Computed values

surface-hydroxylated (0001) α-Al2O3 (areal density of bridging OH = 15.3 nm⁻²), Al atom (in AlHO; bonded to O, and to 3 O of the surface) of the adsorbed product of the step (O)2AlCl* + H2O → (O)2Al(OH)* + HCl (earlier: AlCl3 monomer binds at O-H and loses Cl as HCl, then the grafted group loses Cl as HCl to another O-H), coverage = 0.73/nm2
functional: r2SCAN ΔSCF on r2SCAN+rVV10 geometries
remark: its lab check passed, but had no case like this; its calibration, in a metal, may not carry over; the product may have lower forms
core-level Al 2p3/2 binding energy (from the vacuum level of the adsorbate-free surface, calibrated to one measured line): 77.48 eV